DFT results

GaCo2Hf (#123) | PBEsol+DMFT | calculated energy gap: 0.00 eV
In3GaAl3Sb7 (R3m) | DFT-HSE06 | calculated energy gap: 0.67 eV
stannite ZnAg2SiSe4, (001) plane strained biaxially by -1.5%, remaining dimensions unchanged | TASK | calculated E_g (direct): 1.829 eV
Sc6AsS4 (#63) | DFT-HSE06 (remark: doubtful: it includes the strain energy of another functional's geometry) | ΔH_f: -1.79 eV/atom